Computed values

Q: What does DFT-r2SCAN give for interstitial Mn (Mn_i) diffusion in moly disilicide (MoSi2) (I4/mmm)?
A: The q_Bader(Mn) at the transition state is -0.60 e, the m_Mn at the TS is 2.45 μ_B, the saddle-point relaxation volume is 21.5 Å^3, the minimum Mn-Si distance at the transition state is 2.01 Å and the minimum Mn-Mo distance at the transition state is 2.34 Å.

Q: What does DFT-r2SCAN give for Mn on W's site at the coherent twin boundary on (112) in W (Im-3m)?
A: The manganese Bader net charge at the nearest site to the fault plane is 0.36 e, the d_min(Mn–X) at the site nearest the fault plane, X = any neighboring atom is 2.743 Å, the Bader charge of Mn far from the fault is 0.37 e, the shortest bond length of Mn in the bulk-like region away from the fault is 2.747 Å and the relaxation volume far from the fault is -2.2 Å^3.